{"compound": "TiRh₂Al₅ intermetallic", "space_group": "Cm, #8", "system": "+1.6% uniaxial strain along [001], other dimensions held", "method": "PET-MAD-S 1.6 (machine-learned potential)", "strain energy [meV/atom]": 1.989, "uniaxial stress σ (positive in tension) [GPa]": 3.519}